With HISS + transition-state theory with r2SCAN prefactors, we obtain for H at an interstitial site in amorphous InGaZnO4 formed by cooling at 270 K/ps (168-atom sample no. 5) (remark: a learned potential made the glass; the activation energy is too high, to judge by measurements; the highest saddle's energy is only estimated) a log10 of the defect diffusion coefficient in cm²/s for charge state +1 at 100 °C of -15.7, a log10 of the defect diffusion coefficient in cm²/s for charge state +1 at 200 °C of -12.4, a log10 of the defect diffusion coefficient in cm²/s for charge state +1 at 300 °C of -10.4 and a log10 of the defect diffusion coefficient in cm²/s for charge state +1 at 400 °C of -9.0.